Simulation summary

When C4 Cr2 Mo1 Ta1 in Pmm2, #25 (Pmm2 order with 44% unlike pairs) is calculated with PBEsol, the density of states within about 0.4 eV of the Fermi level is 0.481 states/eV per atom.